MnPd2In in Fm-3m
functional: WC
magnetization M: 1.05 μB/atom

tetragonal ordered InP0.2Sb0.8 in #82
functional: DFT (PBEsol)
atomic volume: 32.5 Å³ per atom

TiGeO4 in I-4m2, -2.4% biaxial strain in the (110) plane
functional: DFT (PBEsol)
atomic volume: 10.8 Å³ per atom

orthorhombic Nb3Al5 in #65
functional: r2SCAN meta-GGA
bulk modulus K: 144 GPa

Zr2TiSiO8 in C222
functional: r²SCAN0
calculated min. direct gap: 5.235 eV

HfSi2GeO8 in Cmm2
functional: mBJ
directionally averaged hole effective mass (harmonic mean): 2.056 m_0

monoclinic Ca2Pb3O8 in #12
functional: r2SCAN meta-GGA
remark: doubtful
directionally averaged hole effective mass (harmonic mean): 3.848 m_0

monoclinic HgNO2 in #14, at 1.5 GPa
functional: HSE06+D3(BJ)
remark: doubtful: it relaxed to a cell whose proportions differ from the given one's by over 8%
calculated min. direct gap: 3.369 eV

orthorhombic GaAl3N3P in #38
functional: mBEEF
heat of formation: -0.93 eV atom⁻¹

RbAu3Te2 in P-3m1
functional: HSE06 hybrid DFT
θ_D from elastic constants: 70.72 K

tetragonal LuScNb2O8 in #119, on the lattice of LuScV2O8
functional: DFT (PBEsol)
lowest zone-center optical phonon frequency (negative if imaginary): -101.5 cm-1

trigonal In2AgSn2 in #164
functional: r2SCAN meta-GGA
heat of formation: 0.10 eV atom⁻¹

SO3 in P21/c, +2.25% biaxial strain in the (001) plane, other dimensions held
functional: r²SCAN+D3(BJ)
remark: without LO-TO splitting
highest Γ-point phonon frequency: 1525 cm-1

MgCuF4 in P21/c
functional: SevenNet-l3i5 (machine-learned potential)
heat of formation: -2.55 eV atom⁻¹

orthorhombic Al2Ga2N2PAs in #42
functional: HSE06 hybrid DFT
average DOS within approximately ±0.4 eV of the Fermi level: 0.070 states/eV per atom
enthalpy of mixing ΔH_mix from the I-42m end members Ga4N2PAs and Al4N2PAs: -5.927 meV atom⁻¹

cubic YPdCd4 in #216, on the lattice of YPdAu4
functional: HSE06 hybrid DFT
calculated band-gap energy: 0.00 eV

orthorhombic Nb6Mo2WPt3 in #71
functional: PET-OMat-S (machine-learned potential)
atomic volume: 17.0 Å³ per atom

monoclinic Pb4SSe2Te in #10
functional: r²SCAN+rVV10
heat of formation: -0.62 eV atom⁻¹

tetragonal AuZn2AlTe4 in #121
functional: r2SCAN meta-GGA
heat of formation: -0.46 eV atom⁻¹

trigonal Ca2FeO3 in #164
functional: DFT (PBEsol)
atomic volume: 11.9 Å³ per atom

orthorhombic VRuCoPt in #47
functional: SevenNet-l3i5 (machine-learned potential)
largest normal-mode wavenumber at the simulation cell's Brillouin-zone center: 255.5 cm-1

SnSi5 in I-4m2, at 3 GPa
functional: r2SCAN meta-GGA
atomic volume: 21.5 Å³ per atom

Ag2MnSiS3Se in Cm
functional: HSE06 hybrid DFT
lowest zone-center optical phonon frequency (negative if imaginary): 45.08 cm-1

orthorhombic HfTi3CN2 in #44
functional: r2SCAN meta-GGA
average DOS within approximately ±0.2 eV of the Fermi level: 0.646 states/eV per atom

KMgRhH6 in F-43m
functional: HSE06 hybrid DFT
calculated band-gap energy: 4.23 eV

tetragonal Ba2SrInC in #123, on the lattice of Ba2SrInO
functional: MS-PBEl
average DOS within approximately ±0.2 eV of the Fermi level: 1.627 states/eV per atom

tetragonal Al2SiS in #122
functional: DFT (PBEsol)
heat of formation: -0.34 eV atom⁻¹

rhombohedral KN3 in #166
functional: DFT (PBEsol)
lowest zone-center optical phonon frequency (negative if imaginary): 127.6 cm-1
⟨ε_∞⟩: 2.238
n_avg (long-wavelength limit, mean over directions): 1.496
n_e − n_o: 0.386
observed: KN3 (I4/mcm): electronic permittivity 2.3, size of the birefringence 0.14 (at 589 nm, approximate value)

InGa6P4Sb3 in Cm
functional: r2SCAN meta-GGA
atomic volume: 24.3 Å³ per atom

cubic RbVCl6 in #216
functional: MACE-MPA-0 (machine-learned potential)
polycrystalline longitudinal sound velocity: 1.899 km s⁻¹
speed of sound (shear waves, polycrystal): 0.972 km s⁻¹
θ_D from elastic constants: 101.8 K

cubic ZnCu2 in #227
functional: HSE06 hybrid DFT
heat of formation: 0.03 eV atom⁻¹

trigonal GaAlNP in #156
functional: AM05
calculated band-gap energy: 0.00 eV